HSE run on MgIn2GeN4 (Pm, No. 6) finished: theoretical band gap = 1.41 eV
DD-RSH-CAM run on ordered Cd0.25Zn0.75S0.75Te0.25 (P3m1, No. 156) finished: theoretical band gap = 1.56 eV
HSE run on Sc2HfN (Immm, No. 71), -2.4% biaxial strain in the (001) plane finished: theoretical band gap = 0.00 eV
rMS-RPBEl run on NbVN2 (Pmm2, No. 25), 1 + 1 superlattice finished: theoretical band gap = 0.00 eV
HSE run on rutile TiO2, at 2.5 GPa finished: theoretical band gap = 3.45 eV; vs experiment: TiO2 (rutile, P42/mnm) at ambient pressure: band gap 3.1 eV (bulk)
LDA (VWN) run on NaLiZrF6 (P312, No. 149) finished: theoretical band gap = 6.90 eV
GGA-PBEsol run on BeTe (F-43m), +0.75% shear strain between [110] and [001] finished: theoretical band gap = 1.81 eV; vs experiment: unstrained BeTe (zinc blende, F-43m): band gap 2.8 eV (300 K, indirect, optical reflection)
r²SCAN run on Ge3Si6C (R3m) finished: theoretical band gap = 0.00 eV
M08-SO run on TiSi3C4 (Amm2, No. 38) finished: theoretical band gap = 4.85 eV
revPBE0 run on Rb2CsTcO4 (I-4, No. 82) finished: theoretical band gap = 2.95 eV
optB88-vdW run on Ti4Si3Pd (P4/mmm) finished: theoretical band gap = 0.00 eV
HSE run on Hf2SiB6 (P6/mmm, No. 191) finished: theoretical band gap = 0.00 eV